Calculated properties

A surface Pt atom (bonded to 9 Pt, and to Si of the adsorbate; 0.1 Å above the adsorbate-free surface's top heavy atom; one of 2 alike) beside reacted SiH3(NiPr2) (split into C6H14NSi (on Pt) and 3 × H (on Pt)) on adsorbate-free Pt(111) (at a coverage of 0.94/nm²) was studied in PBEsol ΔSCF on r²SCAN+rVV10 geometries (remark: its lab check passed, but had no case like this; other products may be lower), where its Pt 4f7/2 binding energy (referenced to the Fermi level, calibrated to one measured line) equals 71.27 eV and its Pt 4f7/2 binding energy shift relative to the substrate peak equals 0.21 eV.